Computed values

Crystal; Case; Theory; Remark; net Co loading per cycle at T = 100 °C [atoms/nm²]; net Si loading per cycle at T = 100 °C [atoms/nm²]; net Co loading per cycle at T = 200 °C [atoms/nm²]; net Si loading per cycle at T = 200 °C [atoms/nm²]; net Co loading per cycle at T = 300 °C [atoms/nm²]; net Si loading per cycle at T = 300 °C [atoms/nm²]
thermal ALD cycle Co(CO)3(NO) → purge → Si2H6 → purge for CoSi2 on the Co/Si-terminated (110) surface of CoSi2; doses: 10 Pa for 2 s then 100 Pa for 10 s, with 5 s purges; a mean-field microkinetic model on optB88-vdW//rev-vdW-DF2 (worse than guessing on published processes); "this model missed its lab check; the model has no sink for the precursor's carbon, so any that stays limits growth; saturation is unsure, as dense layers rebuild the surface; no growth of CoSi2, with solid Si3N4 favoured; that may be false, as this functional puts deposition too far uphill"; 0.00; 0.00; 0.00; 0.00; 0.00; 0.00